First-principles data

(0001) LiTbSe<sub>2</sub> surface (R-3m) by DFT (r2SCAN) -> surface formation energy 0.31 J m-2
(11-1) Ca<sub>2</sub>Si<sub>5</sub>N<sub>8</sub> surface (Cc) by DFT (r2SCAN) (remark: may be polar) -> surface formation energy 2.17 J m-2
(101) Sr<sub>3</sub>Ta<sub>2</sub>O<sub>8</sub> surface (I4<sub>1</sub>/a) by DFT (r2SCAN) -> surface formation energy 0.72 J m-2
(101) AgGaTeSe surface (I2<sub>1</sub>2<sub>1</sub>2<sub>1</sub>) by r²SCAN+rVV10 -> surface formation energy 0.46 J m-2
(31-1) Li<sub>2</sub>SrBr<sub>4</sub> surface (C2/m) by r²SCAN+rVV10 -> surface formation energy 0.26 J m-2
YNi4Ge2 (P42/mnm), (221) surface, no spin by DFT (r2SCAN) -> surface formation energy 1.61 J m-2
(001) MnFe<sub>5</sub> surface (Amm2) by DFT (r2SCAN) -> surface formation energy 2.40 J m-2
(11-23) Sc<sub>5</sub>OsZn<sub>4</sub> surface (R-3m) by DFT (r2SCAN) -> surface formation energy 1.65 J m-2
(101) ordered Mg<sub>0.5</sub>Cd<sub>0.5</sub>Ga<sub>2</sub>S<sub>4</sub> surface (P-4) by DFT (r2SCAN) (remark: may be polar) -> surface formation energy 0.58 J m-2
(001) MnFe<sub>3</sub>Al<sub>4</sub> surface (P4/mmm) by DFT (r2SCAN) -> surface formation energy 2.32 J m-2
(100) Y<sub>4</sub>CoCu<sub>3</sub> surface (Pm) by DFT (r2SCAN) -> surface formation energy 1.29 J m-2
(130) LaY<sub>2</sub>Te<sub>4</sub> surface (Cmcm) by r²SCAN+rVV10 -> surface formation energy 0.59 J m-2
(100) TaNb<sub>12</sub>In<sub>3</sub> surface (Fm-3) by DFT (r2SCAN) -> surface formation energy 2.21 J m-2
(010) CuBSeS surface (Cc) by r²SCAN+rVV10 -> surface formation energy 0.46 J m-2
(111) Na<sub>2</sub>CaP<sub>4</sub>O<sub>12</sub> surface (P4/nbm) by DFT (r2SCAN) (remark: may be polar) -> surface formation energy 0.83 J m-2
(110) ordered ZnSe<sub>0.75</sub>S<sub>0.25</sub> surface (P-43m) by DFT (r2SCAN) -> surface formation energy 0.45 J m-2
(210) spinel CdCr<sub>2</sub>O<sub>4</sub> surface (Fd-3m) by r²SCAN+U (remark: may be polar) -> surface formation energy 1.88 J m-2
LaCuAl6 (P4/mmm), (113) surface by DFT (r2SCAN) -> surface formation energy 1.09 J m-2
(10-10) Zr<sub>3</sub>O surface (P6<sub>3</sub>22) by DFT (r2SCAN) -> surface formation energy 1.89 J m-2
(10-11) Mn<sub>5</sub>Ga<sub>3</sub> surface (P6<sub>3</sub>/mcm) by DFT (r2SCAN) -> surface formation energy 1.50 J m-2
Ti4ZnN2 (Cmcm), (001) surface by DFT (r2SCAN) -> surface formation energy 2.28 J m-2
MgCr2Nb2S8 (Imm2), (001) surface by DFT (r2SCAN) (remark: may be polar) -> surface formation energy 0.41 J m-2
(010) Tl<sub>2</sub>Ag<sub>2</sub>GeTe<sub>4</sub> surface (Fmm2) by r²SCAN+rVV10 -> surface formation energy 0.29 J m-2
AcIr2In2 (I4/mmm), (110) surface by r²SCAN+rVV10 -> surface formation energy 1.40 J m-2